Mg2Cd2S3Se in Cm, (010) surface, 6.2 Å film | r2SCAN+D3(BJ)-ATM | calculated E$_{gap}$: 2.86 eV
Ga$_4$NP$_2$As in #115, neutral vacancy on the As sublattice, 32-atom supercell, referenced to the pure elements | r2SCAN | E$_f$: 3.01 eV